Calculated properties

Within r2SCAN+rVV10, Ca<sub>2</sub>SnO<sub>4</sub> (dicalcium stannate) (space group Pbam, No. 55) (temperature: 300) is found to have a r2SCAN-BTE phonon thermal conductivity at room temperature, maximised over all directions of 18.54 W/(m·K), a mean κ<sub>lat</sub> at room temperature with no phonon–isotope scattering (r2SCAN phonon BTE) of 12.80 W/(m·K), a four-phonon contribution to the total scattering rate of heat-carrying phonons at room temperature (BTE, r2SCAN) of 5.1 %, a Λ at κ<sub>cum</sub>/κ<sub>L</sub> = 0.5 (r2SCAN phonon BTE, 300 K) of 37.8 nm, a κ<sub>ph</sub>,a (300 K, r2SCAN BTE) of 9.64 W/(m·K) and a BTE-calculated b-direction phonon thermal conductivity κ<sub>ph</sub> at room temperature in r2SCAN of 9.52 W/(m·K).